Task: estimate the PBEsol result for a mercury-for-cadmium substitution in Cd1 Fr2 Se2 in Ibam (1/6 substitution).
Answer: substitutional energy 0.7 eV